Computed values

DFT-HSE06 gives a (001)-oriented film of CeClTe (thickness of about 8 Å, with substitution of the outermost Te by S) an ionization energy of 6.2 eV.
DFT-HSE06 predicts that a (100)-oriented CoLaN3 surface (#2) (d_slab = 8.1 Å) has an ionization energy of 3.4 eV.
EV93 gives a sheet of HgVO3 (P-1) (1 layer) an ionization energy of 7.2 eV.
HISS+SOC gives a 2D form of Hf2SSe3 (#10) (1-layer slab) an ionization energy of 6.4 eV.
TPSS gives the (11-20) surface of LaSeF (P63/mmc) (8.4 Å film) an ionization energy of 5.0 eV.
DFT-r2SCAN gives a (100)-oriented MnN3Zn2 surface (#36) (d_slab = 14.1 Å) (remark: not the ground state) an ionization energy of 4.6 eV.
DFT (LDA) predicts that a (110)-oriented orthorhombic lead chloride surface (d_slab = 5.4 Å) has an ionization energy of 7.1 eV.
HSE12s predicts that a sheet of CrPO5 has an ionization energy of 9.5 eV.
r2SCAN+D3(BJ)-ATM+SOC gives a 2D form of HfS2Te2Zr (#8) (2-layer) an ionization energy of 5.0 eV.
DFT-HSE06 gives a (11-20)-oriented F6KMnV surface (#149) (d_slab = 10.9 Å) an ionization energy of 6.7 eV.
DFT-PBEsol gives a (010)-oriented GeNSr2Zn surface (#11) (d_slab = 3.8 Å) an ionization energy of 2.4 eV.
DFT-HSE06 predicts that the (100) surface of Ba2PbF6 (Immm) (8.6 Å film) has an ionization energy of 6.8 eV.
HSEsol predicts that a 2D form of Hf2S3Se (#164) (1-layer slab) has an ionization energy of 6.7 eV.
DFT-r2SCAN predicts that a (11-20)-oriented BiFS surface (#186) (d_slab = 8.1 Å) has an ionization energy of 5.8 eV.
HSEsol gives a (100)-oriented Cu2S3Si surface (#36) (d_slab = 10.8 Å) an ionization energy of 6.0 eV.
WC gives a (100)-oriented BaBiLi surface (#129) (d_slab = 7.5 Å) an ionization energy of 2.6 eV.
DFT-r2SCAN predicts that a germanium atom occupying a lead lattice site (Ge_Pb) in a sheet of AtFPb (1-in-8 replacement) (remark: doubtful) has an ionization energy of 6.0 eV.
SOGGA gives a (10-10)-oriented Cl6SrTh surface (#148) (d_slab = 7.8 Å) an ionization energy of 7.7 eV.
DFT (LDA) gives Te substituting for Se in a sheet of HfSe2 (1 in 32) an ionization energy of 5.8 eV.
MS-B86bl predicts that a 2D form of PtS6SnZr (#8) (1-layer slab) has an ionization energy of 6.4 eV.
r2SCAN+D3(BJ) predicts that a (110)-oriented Br6K2Ru surface (#12) (d_slab = 11.7 Å) has an ionization energy of 5.9 eV.
DFT (LDA) gives a (001)-oriented zirconia surface (#12) (d_slab = 13.0 Å) an ionization energy of 8.4 eV.
DFT-PBEsol predicts that a (110)-oriented zinc-blende beryllium polonide surface (#216) (d_slab = 10.3 Å) has an ionization energy of 4.7 eV.
r2SCAN+D3(BJ)-ATM gives a nitrogen atom occupying an oxygen lattice site (N_O) (1-fold site) in a sheet of copper sulfate (1-in-16 replacement) (remark: not the ground state; doubtful) an ionization energy of 7.8 eV.
DFT-r2SCAN gives a (11-20)-oriented magnesium nitride surface (#167) (d_slab = 8.1 Å) an ionization energy of 3.0 eV.
DFT-PBEsol gives the (110) surface of CsNa2Bi (Fm-3m) (11.5 Å film) an ionization energy of 2.5 eV.
r2SCAN+D3(BJ) predicts that a (010)-oriented CuLaO3 surface (#57) (d_slab = 12.6 Å) has an ionization energy of 4.9 eV.
DFT-r2SCAN predicts that a (11-20)-oriented Cd2HgSe5Zn2 surface (#160) (d_slab = 8.3 Å) has an ionization energy of 5.9 eV.
DFT-r2SCAN predicts that a (001)-oriented film of BaCaSn (roughly 10 angstroms thick) has an ionization energy of 2.4 eV.
DFT-r2SCAN predicts that the (010) surface of Sc2Zr2O7 (C2/m) (4.4 Å film) has an ionization energy of 6.3 eV.
DFT-r2SCAN predicts that a (110)-oriented Al2CS surface (#122) (d_slab = 7.1 Å) has an ionization energy of 5.3 eV.
vdW-DF2 predicts that a (001)-oriented LiNaTe surface (#62) (d_slab = 8.3 Å) has an ionization energy of 4.0 eV.